{"compound": "4H-silicon carbide", "system": "Ti–vacancy complex (TiSi–VSi), 4H polytype, charge -2, spin 1, on the hexagonal site of Si and the quasi-cubic site of Si, about Cs symmetry, nucleus: C with 3 Si at 1.84 Å, 3.33 Å from the atom with the most spin", "method": "r2SCAN on HSE06 geometries", "remark": "in a test radical the isotropic part was over 25% off the all-electron value", "carbon-13 contact hyperfine coupling [MHz]": 74.9, "¹³C anisotropic hyperfine parameter b (A∥ = a + 2b) [MHz]": 23.9}
{"compound": "carbon", "space_group": "Fd-3m, no. 227", "system": "N in an interstitial position (N_i), charge 0, spin 1/2, about C2v symmetry, nucleus: C with 1 N at 1.38 Å and 3 C at 1.49 to 1.60 Å, 2.17 Å from the atom with the most spin, mean of 2 alike", "method": "HSE", "carbon-13 contact hyperfine coupling [MHz]": 59.0, "¹³C anisotropic hyperfine parameter b (A∥ = a + 2b) [MHz]": 5.16, "net unpaired spin inside the atomic Voronoi polyhedron [electrons]": 0.036, "PAW-sphere s spin population of the atom [electrons]": 0.008, "net p-electron spin within the atom's projector augmented-wave sphere [electrons]": 0.022}